Computed values

Crystal, Space group, Method, Remark, top zone-centre optical mode [1/cm]
Pb3Ge11, "R3m, No. 160", GGA-PBEsol, without LO-TO splitting, 259
NSe2O, P-1, rVV10, without LO-TO splitting, 765
Zr2VC3, "Immm, No. 71", GGA-PBEsol, without LO-TO splitting, 678
Ni6BSn2, "Fm-3m, No. 225", GAM, without LO-TO splitting, 699